- BaSrHfTiO6 (space group Pmmm): PBE (remark: doubtful: the cell and its end members may not have kept one structure) ΔE_mix vs. Amm2 BaSrTi2O6 and Amm2 BaSrHf2O6 13.62 meV/atom